First-principles data

Task: estimate the PET-MAD-S 1.6 (machine-learned potential) result for GaCu2Ti (Fm-3m).
Answer: volume 13.3 A^3/atom

Task: estimate the HISS result for NiAs-type ScTe (P63/mmc) (uniaxial strain ε = +1% along [1-100]).
Answer: theoretical band-gap energy 0.00 eV